## BaAlSiH in P3m1, -2.4% biaxial strain in the (0001) plane
HSE06 results
remark: doubtful: it includes the strain energy of another functional's geometry
strain-induced change in total energy: 17.11 meV per atom

## ordered NaTa0.5Nb0.5O3 in Pmm2
PBEsol results
remark: doubtful
orientationally averaged effective hole mass (harmonic average): 1.587 m0

## ordered In0.4Ga0.4Al0.2As in R3m, R3m order with 29% unlike pairs
revPBE+D3(BJ) results
remark: doubtful: it includes the strain energy of another functional's geometry
E − E(R3m order, 43% unlike pairs): -1.832 meV per atom

## Sr3ZrOsO7 in I4mm
PBEsol results
ρ: 6.579 g/cc
mean NN distance: 2.141 Å
unit-cell edge length a: 4.000 Å
c-axis length: 20.70 Å
average Os-site bond length (6 nearest neighbors): 2.004 Å

## Ni3CuIn2 in P-6m2
AM05 results
enthalpy of formation: 0.0 eV per atom

## ThO2 in Fm-3m, +1% biaxial strain in the (001) plane
r2SCAN results
ρ: 9.839 g/cc
mean NN distance: 2.437 Å
minimum first-shell coordination distance d_min of Th: 2.437 Å
longest Th–neighbour distance in the first coordination sphere: 2.437 Å
lattice strain Δd/d0 of the (001) planes: -0.598 %
measured: unstrained ThO2 (face-centered cubic, Fm-3m): density 10 g/cm³ (298 K, x-ray)

## ordered Zr0.5Ti0.5N in P-6m2
PET-OMAD-S (machine-learned potential) results
enthalpy of formation: -1.8 eV per atom

## hexagonal perovskite CsMgCl3, -0.75% uniaxial strain along [0001]
r2SCAN+rVV10 results
orientationally averaged effective hole mass (harmonic average): 1.813 m0
strain-induced change in total energy: 0.413 meV per atom
uniaxial stress (tension positive): -0.487 GPa